Calculated properties

Formula; Case; Method; Remark; Magnitude of the electrostatic potential step across a lone H-MoSTe layer on this lattice [V]
bilayer of H-MoSTe (S-Mo-Te from the bottom) sliding from AbA BcB to AbA CaC stacking; stacking notation starts at the bottom, capitals mark anions; r2SCAN+rVV10; not checked against measurements; 1.521